DFT results

crystal  symmetry  functional  photon energy at which the absorption coefficient reaches 10 μm⁻¹ [eV]  R(589 nm) [%]  RI at 589 nm  imaginary refractive index (589 nm)  RI at 193 nm  imaginary refractive index (193 nm)
MgPb3Se2Te2  Cmmm  BEEF-vdW  1.667  56.87  6.127  2.455  1.409  1.535